Simulation summary

We ran r²SCAN+D3 on TiAu2 (I4/mmm, tetragonal) (remark: in its own antiferromagnetic order) and found that its magnetic moment is 0.00 Bohr magnetons per atom.

We ran r²SCANh on A15 Ti3Au and found that its magnetic moment is 0.03 Bohr magnetons per atom.